First-principles data

Calculations on LiTaO3 (space group R3c) (LiNbO3-type, uniaxial tension along [0001], other stress components relaxed) with r2SCAN yield a distance between the Ta-O neighbours that the load stretches most (at 0% tensile strain) of 2.068 Å, a distance between the Ta-O neighbours that the load stretches most (at 1% tensile strain) of 2.075 Å, a distance between the Ta-O neighbours that the load stretches most (at 2.5% tensile strain) of 2.087 Å, a distance between the Ta-O neighbours that the load stretches most (at 5% tensile strain) of 2.112 Å, a distance between the Ta-O neighbours that the load stretches most (at 7.5% tensile strain) of 2.143 Å and a distance between the Ta-O neighbours that the load stretches most (at 10% tensile strain) of 2.180 Å.